Calculated properties

oxygen on Mo(110), after 1000 L of O2 at 300 K; PET-MAD (a learned potential); adsorption energy E_ads of the final O adatoms: -4.24 eV; average E_ads of O: -4.74 eV
oxygen adsorbed on Re(0001) after dosing 1000 L O₂ at 250 K; the mean of r²SCAN and BEEF-vdW (remark: a saddle wasn't confirmed); adsorption energy E_ads of the final O adatoms: -2.85 eV; average E_ads of O: -3.30 eV
chemisorbed O on 1 ML Rh/Ru(0001) after dosing 30 L of O₂ at 200 K; BEEF-vdW (VASP); adsorption energy E_ads of the final O adatoms: -1.59 eV; average E_ads of O: -1.64 eV
oxygen on a monolayer of Pd on Au(111), after 3 L of O2 at 200 K; BEEF-vdW (VASP); adsorption energy E_ads of the final O adatoms: -1.19 eV; average E_ads of O: -1.16 eV
oxygen adsorbed on Rh(111) after dosing 10 L O₂ at 450 K; PET-MAD (a learned potential); adsorption energy E_ads of the final O adatoms: -2.03 eV; average E_ads of O: -2.55 eV
oxygen on Au(111), after 30 L of O2 at 400 K; BEEF-vdW (VASP); adsorption energy E_ads of the final O adatoms: 0.044 eV; average E_ads of O: -0.0040 eV
oxygen adsorbed on Ag(111) after dosing 30 L O₂ at 400 K; PET-MAD (a learned potential); adsorption energy E_ads of the final O adatoms: -1.42 eV; average E_ads of O: -1.43 eV
oxygen on a monolayer of Mo on W(110), after 30 L of O2 at 400 K; the mean of r²SCAN and BEEF-vdW; adsorption energy E_ads of the final O adatoms: -3.26 eV; average E_ads of O: -3.93 eV
oxygen on Ti(0001), after 3 L of O2 at 350 K; PET-MAD (a learned potential); adsorption energy E_ads of the final O adatoms: -6.80 eV; average E_ads of O: -7.15 eV
chemisorbed O on 1 ML Pt/Ir(111) after dosing 3 L of O₂ at 350 K; PET-MAD (a learned potential); adsorption energy E_ads of the final O adatoms: -1.02 eV; average E_ads of O: -1.39 eV
O on the Pt(111) surface under +2% strain following a 10 L O₂ exposure at 450 K; r²SCAN (VASP); adsorption energy E_ads of the final O adatoms: -1.44 eV; average E_ads of O: -1.40 eV
oxygen adsorbed on Ru(0001) after dosing 1 L O₂ at 300 K; BEEF-vdW (VASP); adsorption energy E_ads of the final O adatoms: -2.68 eV; average E_ads of O: -2.65 eV
chemisorbed O on 1 ML Pt/Ru(0001) after dosing 1 L of O₂ at 350 K; r²SCAN (VASP); adsorption energy E_ads of the final O adatoms: -0.43 eV; average E_ads of O: -0.371 eV
oxygen on Zr(0001), after 30 L of O2 at 400 K; BEEF-vdW (VASP); adsorption energy E_ads of the final O adatoms: -4.60 eV; average E_ads of O: -5.39 eV
oxygen adsorbed on Co(0001) after dosing 3 L O₂ at 350 K; r²SCAN (VASP); adsorption energy E_ads of the final O adatoms: -2.75 eV; average E_ads of O: -2.78 eV
oxygen adsorbed on W(110) after dosing 1 L O₂ at 350 K; PET-MAD (a learned potential); adsorption energy E_ads of the final O adatoms: -4.90 eV; average E_ads of O: -4.86 eV